First-principles data

* CrFeCoSi (F-43m): DFT (PBEsol) wavenumber of the lowest-lying optical phonon at the Brillouin zone centre (negative if imaginary) 239.4 cm^-1
* BaSe2S (Cc): DFT (PBEsol) wavenumber of the lowest-lying optical phonon at the Brillouin zone centre (negative if imaginary) 32.46 cm^-1, average ε∞ 7.834, polarization-averaged long-wavelength refractive index 2.799
* NbCuNi6 (Cmmm): HSE06 hybrid DFT wavenumber of the lowest-lying optical phonon at the Brillouin zone centre (negative if imaginary) 56.89 cm^-1
* ordered Cd0.5Hg0.5S0.25Se0.75 (P3m1): Stillinger-Weber (force field) wavenumber of the lowest-lying optical phonon at the Brillouin zone centre (negative if imaginary) 37.27 cm^-1